{"compound": "Ir", "space_group": "R-3m", "method": "r2SCAN", "reflectivity for light of wavelength 450 nm [%]": 72, "reflectivity for light of wavelength 550 nm [%]": 71, "reflectivity for light of wavelength 633 nm [%]": 72, "reflectivity for light of wavelength 650 nm [%]": 72}
{"compound": "Ni2Mg3La3", "space_group": "C2/m", "method": "r2SCAN", "reflectivity for light of wavelength 450 nm [%]": 51, "reflectivity for light of wavelength 550 nm [%]": 57, "reflectivity for light of wavelength 633 nm [%]": 56, "reflectivity for light of wavelength 650 nm [%]": 56}
{"compound": "AlIn2Ir2NiZr3", "space_group": "Amm2", "method": "r2SCAN", "reflectivity for light of wavelength 450 nm [%]": 52, "reflectivity for light of wavelength 550 nm [%]": 53, "reflectivity for light of wavelength 633 nm [%]": 53, "reflectivity for light of wavelength 650 nm [%]": 54}
{"compound": "MgLa3", "space_group": "Pm-3m", "method": "r2SCAN", "reflectivity for light of wavelength 450 nm [%]": 65, "reflectivity for light of wavelength 550 nm [%]": 74, "reflectivity for light of wavelength 633 nm [%]": 73, "reflectivity for light of wavelength 650 nm [%]": 73}
{"compound": "AlPt2Pd6", "space_group": "P4_2/mnm", "method": "r2SCAN", "reflectivity for light of wavelength 450 nm [%]": 62, "reflectivity for light of wavelength 550 nm [%]": 67, "reflectivity for light of wavelength 633 nm [%]": 71, "reflectivity for light of wavelength 650 nm [%]": 71}
{"compound": "ordered MgIn0.25Ga0.75", "space_group": "P4/mmm", "method": "r2SCAN", "reflectivity for light of wavelength 450 nm [%]": 74, "reflectivity for light of wavelength 550 nm [%]": 61, "reflectivity for light of wavelength 633 nm [%]": 95, "reflectivity for light of wavelength 650 nm [%]": 96}
{"compound": "Sc5AsS5", "space_group": "C2/m", "method": "r2SCAN", "reflectivity for light of wavelength 450 nm [%]": 26, "reflectivity for light of wavelength 550 nm [%]": 20, "reflectivity for light of wavelength 633 nm [%]": 14, "reflectivity for light of wavelength 650 nm [%]": 12}
{"compound": "Ag2Pd5W", "space_group": "I4/mmm", "method": "r2SCAN", "reflectivity for light of wavelength 450 nm [%]": 62, "reflectivity for light of wavelength 550 nm [%]": 65, "reflectivity for light of wavelength 633 nm [%]": 65, "reflectivity for light of wavelength 650 nm [%]": 66}